When the point defect Ir_Ge in diamond-cubic germanium (Fd-3m) (q = -1) is calculated with r2SCAN (remark: rough, as its electronic state depends on the k-points), the displacement of Ir from the lattice site is 0.18 Å.